{"formula": "gaseous Al(OCH3)3", "xc": "HSE06-D3(BJ)//r²SCAN+rVV10", "remark": "only r2SCAN+rVV10 has a lab check's verdict", "association energy of two monomers per dimer, negative if bound [eV]": -2.78}
{"formula": "gaseous GaF(C2H5)2", "xc": "r²SCAN+rVV10", "association energy of two monomers per dimer, negative if bound [eV]": -1.83}
{"formula": "gaseous InFCl2", "xc": "r²SCAN+rVV10", "association energy of two monomers per dimer, negative if bound [eV]": -2.14}